Simulation summary

- CH3-terminated amorphous SiO2 (4.1 Si-CH3 nm⁻²), C atom (in C2H4O2; bonded to 2 O and C, and to C of the surface) of reacted acetic acid (turned into C3H7O2 (with CH3 from the slab, on Si)), adsorbed at an areal density of 0.69/nm²: r2SCAN+rVV10 (remark: one small patch, and a learned potential made the glass; other products may be lower) C-O bond length (min) 1.40 Å, d_max(C–O) 1.45 Å, internuclear distance of the carbon-carbon bond 1.51 Å, C–C_surf bond length 1.52 Å, perpendicular height above the outermost heavy atom of the adsorbate-free substrate -0.8 Å
- monoclinic HfO2 (No. 14), pair made of the F interstitial and Al incorporated on the Hf sublattice (F_i–Al_Hf), charge -1, spin 1/2, about C1 symmetry, nucleus: O with 3 Hf at 2.06 to 2.13 Å, 2.49 Å from the atom with the most spin: r2SCAN on HSE06 geometries (remark: this charge is never the stable one; the sign means little, as η is near 1) ¹⁷O quadrupole coupling constant -0.90 MHz